Calculated properties

1. bare tungsten(110), HfCl4 adsorbed on a full inhibitor layer of imidazole (bound by imidazole → C3H3N2* + ½ H2; 6.1 per nm²), less one molecule per cell,, 1.48 nm² supercell: r2SCAN+rVV10 (remark: the inhibitors move aside, over an unknown barrier) minimum Cl(molecule)–H(inhibitor) distance 2.50 Å, minimum Hf(molecule)–N(inhibitor) distance 2.42 Å, minimum Hf(molecule)–C(inhibitor) distance 2.43 Å, elevation of the precursor's Hf above the highest non-hydrogen atom of the undisturbed layer 0.4 Å, q_Bader of the adsorbed molecule -0.29 e